First-principles data

r2SCAN on r2SCAN+rVV10 geometries gives one CH4 molecule in phosphosilicate glass with one P to eight Si (modelled as Si32P4O74) (remark: not checked against measurements; the glass is a bond-switching model) a median over 5 cells of the minimum solution energy (relative to the free gas, negative if bound) of -0.04 eV.
r2SCAN on r2SCAN+rVV10 geometries predicts that one NO molecule in organosilicate glass (SiCOH) with CH3/Si = 2/3 (Si27C18O45H54 model) (remark: not checked against measurements; the glass is a bond-switching model; the search can miss sites where the gas takes an electron or reacts; in some cells a structure isn't fully relaxed) has a median over 5 cells of the minimum solution energy (relative to the free gas, negative if bound) of -0.09 eV.
r2SCAN on r2SCAN+rVV10 geometries gives one Cl2 molecule in low-density amorphous SiO2 (remark: not checked against measurements; the glass is a bond-switching model) a median over 5 cells of the minimum solution energy (relative to the free gas, negative if bound) of -0.20 eV.
r2SCAN on r2SCAN+rVV10 geometries gives one Ar atom in amorphous silicon oxycarbide with 9% C and no H (modelled as Si42C10O64) (remark: not checked against measurements; the glass is a bond-switching model) a median over 5 cells of the minimum solution energy (relative to the free gas, negative if bound) of -0.08 eV.